Computed values

NaCaAs [F4̄3m]
functional: PBEsol
ε(0): 10.5

InAlWO6 [P-31c]
functional: r²SCAN+D3(BJ)-ATM
ε(0): 21.6

Hf₃TiRh₄Sb₄ [P4̄3m]
functional: PBEsol
remark: doubtful
ε(0): 23.3

Ca₄AsSeSCl [I4̄m2], ε_[100] = -1%, uniaxial
functional: r2SCAN
ε(0): 11.9